First-principles data

When potassium hexachloromanganate(II) (Im-3m, No. 229) is calculated with HISS, the calculated widest gap near the Fermi level is 5.368 eV, the calculated gap between filled and empty levels is 5.368 eV and the largest spin moment on one atom is 4.653 μB.
When a neutral O vacancy (site 3 of 4) in Ti3GeO8 (P2) (24-atom cell, from the pure elements) is calculated with rMS-RPBEl (remark: doubtful: it includes the strain energy of another functional's geometry), the formation energy is 3.65 eV.
We ran HISS on TiSnAg₂S₄(110) (Pmn2₁, No. 31) (10.5 Å thick film) and found that its electron affinity is 3.76 eV.
When CoIr₃Ru(100) (C2/m, No. 12) (9.7 Å thick film) is calculated with DFT (r2SCAN) (remark: doubtful), the surface energy is 2.86 J/m2.
We ran DFT (r2SCAN) on AuIrBa₂ (R3m, No. 160) and found that its volume is 38.8 Å³/atom.
When orthorhombic ruthenium diboride(100) (5.7 Å thick film) is calculated with DFT (r2SCAN), the mean distance to the nearest neighbour is 1.850 Å, the distance between the film's outermost nuclei is 4.121 Å and the shortest distance between two atoms is 1.700 Å.
When a neutral Nb-on-Al antisite defect (Nb_Al) (site 3 of 3) in Al₅Co₆Nb (Cmmm, No. 65) (36-atom host supercell) is calculated with SOGGA, the density of states within about 0.4 eV of the Fermi level is 0.572 states/eV per atom, the spin polarisation near the Fermi level is 25.17 %, the net spin moment of the cell is 7.745 μB and the largest spin moment on one atom is 0.506 μB.
We ran r2SCAN+rVV10 on CoZr₂Ge₂ (C2/m, No. 12) and found that its density of states within about 0.4 eV of the Fermi level is 0.635 states/eV per atom.